Simulation summary

formula; symmetry; case; method; remark; result
reactant complex (RC) for Si(OCH₃)₃(CH₂CH₂CH₃) + SiH(OSiH₃)₃ → SiH(OCH₃)₂(CH₂CH₂CH₃) + Si(OCH₃)(OSiH₃)₃ in the gas phase; -; "singlet; second reactant: a molecular model of a hydride; surface modeled: silica"; ωB97X-D3(BJ); -; "entropy with respect to the infinitely separated reactants (298 K, 1 bar) -204.8 J/(mol K); net charge of the first reactant fragment from Hirshfeld population analysis 0.13 e"
Mo; Im3̄m, no. 229; free-standing (111) nanofilm (thickness 0.73 nm), thickness: 8 atomic layers, top-side adsorbate: ordered F at 5.8 atoms/nm², temperature: 300 K, transport direction: [101̄]; PBEsol on rescaled r²SCAN geometries; not checked against measurements; "ballistic electrical conductance per unit width with a rigid -0.2 eV shift of the Fermi level 5.45 G₀/nm; ballistic electrical conductance per unit width with a rigid -0.1 eV shift of the Fermi level 6.13 G₀/nm; ballistic electrical conductance per unit width with a rigid +0.1 eV shift of the Fermi level 4.81 G₀/nm; ballistic electrical conductance per unit width with a rigid +0.2 eV shift of the Fermi level 3.19 G₀/nm"
Pt(111) with adsorbed COOH; -; -; optB88-vdW//rev-vdW-DF2; the same calculation in rev-vdW-DF2 missed its lab check; formation energy relative to H₂O(g), CH₄(g) and H₂(g) 1.30 eV
vacancy-compensated Mg-doped Pca2₁ HfO₂, Mg on 3.12% of cation sites and vacancies on 1.56% of O sites; -; (111)-oriented film at -2% epitaxial strain, biaxial, one Hf₃₁MgO₆₃ special quasirandom structure, uniform switching in which polar layers become spacers and vice versa; r2SCAN; not checked against measurements; "energy of the switched state referenced to the as-built state, dopants staying on the same sites 25.7 meV per formula unit; ferroelectric polarization Ps along c, half of the total reversal 2P_s 52.4 μC cm⁻²"